Calculated properties

We ran HSE on a Cl-for-O substitution adjacent to an O vacancy defect in sapphire (Al2O3) (charge 0, spin 1/2, about C1 symmetry, nucleus: Al with 2 O at 1.85 to 1.93 Å and 1 Cl at 2.27 Å, with the most spin) and found that its ²⁷Al nuclear quadrupole coupling constant (NQCC) is 14.8 MHz, its nuclear quadrupole coupling asymmetry η is 0.41, its ∫(ρ↑ − ρ↓) dV over the atom's Voronoi cell is 0.278 electrons, its spin-up minus spin-down s occupation in the atom's PAW sphere is 0.004 electrons, its PAW-sphere p spin population of the atom is 0.107 electrons and its d-orbital spin population in the atom's PAW sphere is 0.028 electrons.
When an Al-on-N antisite defect in wurtzite AlN (space group P6_3mc, #186) (charge +3, spin 1/2, about C1 symmetry, nucleus: Al with 4 N at 1.84 to 1.90 Å, 4.57 Å from the atom with the most spin) is calculated with HSE (remark: this charge is never the stable one), the ²⁷Al nuclear quadrupole coupling constant (NQCC) is -5.38 MHz, the nuclear quadrupole coupling asymmetry η is 0.34, the ∫(ρ↑ − ρ↓) dV over the atom's Voronoi cell is 0.008 electrons, the spin-up minus spin-down s occupation in the atom's PAW sphere is 0.002 electrons, the PAW-sphere p spin population of the atom is 0.003 electrons and the d-orbital spin population in the atom's PAW sphere is 0.002 electrons.
When Al on Si's site next to interstitial Cu in alpha-quartz SiO2 (space group P3221) (charge -1, spin 1/2, about C2 symmetry, nucleus: Al with 4 O at 1.69 to 1.75 Å, part of the defect, 2.7 Å from the atom with the most spin) is calculated with r²SCAN on HSE06 geometries (remark: this charge is never the stable one), the ²⁷Al nuclear quadrupole coupling constant (NQCC) is -7.54 MHz and the ∫(ρ↑ − ρ↓) dV over the atom's Voronoi cell is 0.002 electrons.